DFT results

Q: What does GFN1-xTB (tight binding) give for WPd8 in I4/mmm?
A: The K_0 is 156 GPa.

Q: What does PET-OMat-S (machine-learned potential) give for NaAgBaCoV2O8 in P3m1?
A: The K_0 is 75 GPa.

Q: What does SevenNet-0 (machine-learned potential) give for Ir5Ni7 in P3m1?
A: The K_0 is 264 GPa.

Q: What does HSE06 hybrid DFT give for FePt3Cd2 in P4/mmm?
A: The K_0 is 163 GPa.

Q: What does MACE-MPA-0 (machine-learned potential) give for Ca2AgCuAs2 in P-6m2?
A: The K_0 is 56 GPa.

Q: What does PET-OMat-S (machine-learned potential) give for ordered Cd0.25Zn0.5Hg0.25Se0.75Te0.25 in Cc?
A: The K_0 is 45 GPa.

Q: What does DFT (PBEsol) give for MnPt5Zn4 in P4/mmm?
A: The K_0 is 201 GPa.

Task: estimate the DFT (PBEsol) result for Zr2IrCo in R-3m (in the unit cell of Ti2IrCo).
Answer: K_0 362 GPa

Task: estimate the DFT (PBEsol) result for Ca4CdPb2 in R-3m.
Answer: K_0 33 GPa

Task: estimate the SevenNet-0+D3(BJ) (machine-learned potential) result for In2ScAlO6 in C2/m.
Answer: K_0 174 GPa

Q: What does r2SCAN meta-GGA give for Ta4RuFe3 in P4/mmm?
A: The K_0 is 226 GPa.

Task: estimate the SevenNet-0 (machine-learned potential) result for YCuGa in C2/m.
Answer: K_0 73 GPa

Task: estimate the DFT (PBEsol) result for BaBiSbO6 in P312 (in the unit cell of BaBiAsO6).
Answer: K_0 117 GPa

Task: estimate the r2SCAN meta-GGA result for V3PtN in Pm-3m.
Answer: K_0 268 GPa

Task: estimate the PET-OMAD-S (machine-learned potential) result for Al2GeSe in I-42d (P = 4 GPa).
Answer: K_0 75 GPa

Task: estimate the PET-OMAD-S (machine-learned potential) result for Sn3InN in Pm-3m.
Answer: K_0 64 GPa